monoclinic Pb3SnTi2O9 (Cm, monoclinic), ε_[010] = -0.5%, uniaxial by r2SCAN+SOC (remark: doubtful: the cell isn't fully relaxed) => hole mass (harmonic mean over directions) 0.658 m_e, energy relative to the unstrained cell 0.110 meV/atom, uniaxial stress, positive in tension -0.664 GPa
trigonal ScAl3O6 (P-3m1, trigonal), under 12 GPa pressure by LDA => hole mass (harmonic mean over directions) 0.814 m_e
orthorhombic GeSi2O6 (C222, orthorhombic), under 6 GPa pressure by PBEsol (remark: doubtful) => hole mass (harmonic mean over directions) 2.588 m_e
InAlO3 (R3c), +1% biaxial strain in the (11-20) plane by BLYP+D3 => hole mass (harmonic mean over directions) 2.675 m_e